First-principles data

crystal; case; method; remark; result
Ru(0001)-(2×2)-O (0.25 ML, hcp sites); tetrakis(dimethylamido)hafnium adsorbed, 1.01 nm² supercell; r2SCAN+rVV10; "not checked against measurements; crowded by its periodic images"; molecular adsorption energy (negative if bound) -3.22 eV
low-density amorphous SiO2; one CH4 molecule, at rest in the deepest energy well of a single cell, centered 3.2 Å from the closest atom of the undisturbed matrix, with a closest contact of 2.68 Å between H and O; r2SCAN+rVV10; the glass is a bond-switching model; "harmonic wavenumber of the guest with the glass held still (7th highest mode) 1320 cm-1; harmonic wavenumber of the guest with the glass held still (8th highest mode) 1320 cm-1; harmonic wavenumber of the guest with the glass held still (9th highest mode) 1300 cm-1; harmonic wavenumber of the guest with the glass held still (10th highest mode) 230 cm-1; harmonic wavenumber of the guest with the glass held still (11th highest mode) 220 cm-1; harmonic wavenumber of the guest with the glass held still (12th highest mode) 140 cm-1"
underdense amorphous InGaZnO4 of density 5.53 g/cm³; "Ga atom (bonded to 4 O; 2.80 Å from the defect) at interstitial H (charge +1; as a hydroxyl; nearest metals In at 2.6 Å, In at 2.6 Å, In at 2.7 Å, Ga at 2.8 Å and Ga at 2.8 Å)"; r²SCAN; "not checked against measurements; a learned potential made the glass; includes a lasting rearrangement of the glass; without the cell's charged background, about 0.2 eV higher per unit of positive charge; with the core hole its sign may differ"; "initial-state Ga 1s binding-energy shift (relative to its element's mean in the defect-free film) 0.06 eV; initial-state Ga 1s binding-energy shift (relative to the same atom without the defect) -0.23 eV"
bare monoclinic HfO2(-111); ordered monolayer of the carboxylic acid C12H24O2 (R-COOH → RCOO* + H*, R = undecyl, H* on a surface anion), 4.58 molecules per nm², 2 per cell; r2SCAN+rVV10 on rev-vdW-DF2 geometries; "this kind of calculation missed its lab check; such changes were mostly too negative"; change in work function on coating (the step in the vacuum level, with no band bending) -1.41 eV
initially bare Si(100), with buckled dimers (p(2×2)), after adsorbing 8.5 H per nm²; reaction H(g) → H(surface), 1.18 nm² cell; rev-vdW-DF2//r2SCAN+rVV10; "r2SCAN+rVV10 missed its lab check on metals; a rebuilt layer, which a real surface needn't reach"; mean reaction energy (from zero up to this coverage) -3.20 eV